Calculated properties

beta-Si3N4 (P63/m), Mg on the Si site neighboring a Si antisite on the N site, N site type: 3 × Si at mean 1.74 Å, spin polarization 0 μB at q = +3 and 1 μB at q = +2; HISS (remark: it has rearranged away from the named sites; one vibration describes it poorly; such values missed their lab check); Huang–Rhys S of the final charge state +3 after a vertical transition at the geometry of charge state +2 41; effective phonon energy ħΩ in charge state +3, along the +3/+2 configuration coordinate 23 meV; Huang–Rhys S of the final charge state +2 after a vertical transition at the geometry of charge state +3 41; effective phonon energy ħΩ in charge state +2, along the +3/+2 configuration coordinate 25 meV; 0 K emission peak width (FWHM) for capture of a CBM electron by the +3 charge state 0.44 eV; luminescence band width at 0 K for capture of a hole by the defect with charge +2 0.45 eV
quartz (SiO2) (P3221), C on the Si site neighboring a H interstitial, spin magnetic moments of 0 and 1 μB in charge states +1 and 0, respectively, metastable in charge state +1; r²SCAN (remark: it has rearranged away from the named sites; one charge is never the lowest (negative U); one vibration describes it poorly; such values missed their lab check); Huang–Rhys S of the final charge state +1 after a vertical transition at the geometry of charge state 0 35; effective phonon energy ħΩ in charge state +1, along the +1/0 configuration coordinate 72 meV; Huang–Rhys S of the final charge state 0 after a vertical transition at the geometry of charge state +1 24; effective phonon energy ħΩ in charge state 0, along the +1/0 configuration coordinate 77 meV; luminescence band width at 0 K for capture of a hole by the defect with charge 0 0.84 eV